Simulation summary

We ran GGA-PBEsol on Rh2HgO4 (Fd-3m) and found that its calculated band gap is 0.5 eV.
When Mn2P (P4/nmm) is calculated with PET-OMat-S (machine-learned potential) (remark: not the ground state), the bulk modulus is 76 GPa.
When W2InCsO8 (P-3m1) (biaxial ε_∥ = -1%, (10-10) plane) is calculated with r²SCAN (remark: without LO-TO splitting), the top optical phonon is 1021 cm⁻¹.
We ran r²SCAN on Sc5Co4Pt (P4/mmm) and found that its calculated band gap is 0.0 eV.
We ran r²SCAN on Ir2TiCaGe (I-4m2) and found that its energy of formation is -0.8 eV per atom.
We ran r²SCAN on Sn2Ge5C (Cmm2) (biaxial ε_∥ = +1.6%, (100) plane) and found that its longest distance from Ge to its first shell of neighbours is 2.618 Å and its strain normal to the (100) plane is -0.926 %.
We ran r²SCAN on Mg4ZnSn (P4/mmm) and found that its resistivity times mean free path, ρλ (along c) is 18.77 10⁻¹⁶ Ω m².
When ZrZnGa2 (P4/mmm) (at 1.5 GPa) is calculated with GGA-PBEsol, the volume is 16 Å³ per atom.
We ran GGA-PBEsol on ZrMgF6 (C2/m) and found that its lowest optical phonon at the zone centre (negative if imaginary) is 25.61 cm⁻¹, its mean electronic relative permittivity is 2.038 and its long-wavelength refractive index (mean over directions) is 1.428.
We ran PET-OMat-S (machine-learned potential) on Ti3ZrHf2N6 (C2/m) (remark: without LO-TO splitting) and found that its top optical phonon is 550 cm⁻¹.
When HfSiC2 (P3m1) is calculated with PBEsol on HSE06 bands + spin-orbit coupling, the electron mobility at 300 K (mean over directions) is 620.3 cm²/(V s), the electron mobility at 300 K (in the basal plane) is 859.5 cm²/(V s), the electron mobility at 300 K (along c) is 141.9 cm²/(V s), the electron mobility at 300 K (along the stress) is 141.9 cm²/(V s), the electron mobility at 300 K (across the stress, on average) is 859.5 cm²/(V s) and the hole mobility at 300 K (mean over directions) is 31.19 cm²/(V s).
When Zn3Hg2MgS6 (P3m1) is calculated with GGA-PBEsol, the lowest optical phonon at the zone centre (negative if imaginary) is 21.11 cm⁻¹.